Formula & Space group & Case & experiment & Theory & Remark & Result \\
\hline
Ge3Si & P-4m2 & - & - & TASK & - & calculated bandgap 0.74 eV \\
Mo2SSe2Te & P3m1 & +0.8% equibiaxial strain in (0001) & - & GGA-PBEsol & - & calculated bandgap 0.29 eV \\
PbCaSn2O6 & P4/mmm & - & - & SevenNet-0 (machine-learned potential) & - & compression modulus 152 GPa \\
NbWCN & Pmm2 & -4.5% equibiaxial strain in (010) & - & WC & - & electronic density of states near the Fermi level (within about 0.2 eV) 0.134 states/eV per atom \\
Zr3VB4 & Pm & - & - & GGA-PBE & - & electronic density of states near the Fermi level (within about 0.2 eV) 0.612 states/eV per atom \\
Cd2SnMgO4 & Pmm2 & - & - & MACE-MPA-0+D3(BJ) (machine-learned potential) & - & ΔE_f -1.59 eV/atom \\
TaW & P2/m & - & - & GGA-PBEsol & - & electronic density of states near the Fermi level (within about 0.2 eV) 0.737 states/eV per atom \\
TiTaMo4 & Amm2 & +1.6% uniaxial strain along [001] & - & AM05 & - & electronic density of states near the Fermi level (within about 0.2 eV) 0.655 states/eV per atom \\
Mn2Co3NiO6 & C2/m & - & - & r²SCAN & - & magnetic moment 0.25 μB/atom \\
cubic barium metatitanate & - & uniaxial strain ∥ [111]: +1% & unstrained BaTiO3 (P4mm): electron mass 6.5 m_e & r²SCAN & - & m_e* 0.64 m₀ \\
GaAlS3 & Cm & with the lattice vectors of GaAlSe3 & - & HSE06@PBE & - & calculated bandgap 1.24 eV \\
β-trimagnesium diarsenide & - & - & Mg3As2 (cubic, Ia-3): band gap 2.6 eV & HSEsol & - & calculated minimum vertical band gap 1.647 eV \\
In4AsN3 & P-43m & uniaxial strain ∥ [111]: +2.25% & - & GGA-PBE & without LO-TO splitting & top zone-centre optical mode 448 1/cm \\
manganese thiophosphate & - & two-dimensional crystal, with the lattice vectors of MnPSe3 & - & HSE & - & ionisation energy 6.50 eV \\
HfSiC2 & R3m & pressure: 9 GPa & - & HSE06@PBE & - & calculated minimum vertical band gap 2.079 eV \\
Al3InO6 & R3 & - & - & GGA-PBE & - & m_h* (harmonic average over directions) 2.188 m₀ \\
Sc4Al3N7 & R-3m & R-3m order with 43% unlike pairs & - & MACE-MPA-0 (machine-learned potential) & - & ΔE_f -1.60 eV/atom \\
MnFePd6 & P4/mmm & +1.5% equibiaxial strain in (001) & - & PET-OMat-S (machine-learned potential) & - & E(ε) − E(0) 3.035 meV/atom; direction-averaged in-plane stress σ_ip (positive for tension) 2.105 GPa \\
In2GaAlN4 & P3m1 & pressure: 9 GPa & - & revPBE & - & atomic volume 13.1 Å³ per atom \\
Ta2NbN3 & P-62m & shear strain of +4.5% between the [1-100] and [11-20] directions & - & PET-MAD-S 1.6 (machine-learned potential) & - & E(ε) − E(0) 10.75 meV/atom; tangential stress 6.545 GPa \\
CrSi2 & P6422 & +1.2% uniaxial strain along [0001] & unstrained CrSi2 (C40, P6222): electron mass 7 m_e (density-of-states, approximate) & rSCAN & - & m_e* 0.89 m₀ \\
Ga5AlP6 & C222 & -2.4% biaxial strain in the (001) plane & - & PBEsol+D3(BJ) & - & m_h* (harmonic average over directions) 0.238 m₀; E(ε) − E(0) 10.58 meV/atom; direction-averaged in-plane stress σ_ip (positive for tension) -3.559 GPa \\
Sn2GeSi3N8 & Pm & -1% equibiaxial strain in (001) & - & GGA-PBEsol & - & atomic volume 12.5 Å³ per atom \\
CdMnO2 & R-3m & +2.4% equibiaxial strain in (0001) & - & SevenNet-l3i5 (machine-learned potential) & - & E(ε) − E(0) 7.929 meV/atom; direction-averaged in-plane stress σ_ip (positive for tension) 4.217 GPa \\